Calculated properties

[DFT (r2SCAN)] heavily doped AlSb (F-43m) with 1.56% substitution of Sb by Ge ([Ge] = 2.7×10²⁰ cm⁻³), periodic array of neutral dopants, at the undoped r2SCAN+rVV10 lattice, no spin-orbit coupling (remark: not checked against measurements): L-valley energy relative to the conduction band minimum in the undoped host = 0.229 eV, change with doping in the height of the L valley above the conduction band edge = -0.005 eV, energy separation of the Γ valley from the lowest conduction band minimum in the undoped crystal = 0.626 eV, Gamma-valley energy shift with respect to the CB edge due to doping = -0.016 eV
[HSE06 on r²SCAN geometries] heavily doped SiGe (F-43m) with 3.12% substitution of Si by S ([S] = 7.3×10²⁰ cm⁻³), ordered alloy, periodic array of neutral dopants, at the undoped r2SCAN lattice, site symmetry -43m, no spin-orbit coupling (remark: not checked against measurements; another form is close in energy, and other methods may prefer it; its carriers are neither clearly free nor bound): L-valley energy relative to the conduction band minimum in the undoped host = 0.427 eV